DFT results

crystal & space group & system & method & mean B–O distance (defect B to 3 O neighbours) [angstrom] \\
\hline
quartz (SiO2) & P3_221 & Ga–B complex (Ga(Si)–B(Si)), q = -1, point group C1 & RPBE at r2SCAN's lattice & 1.468 \\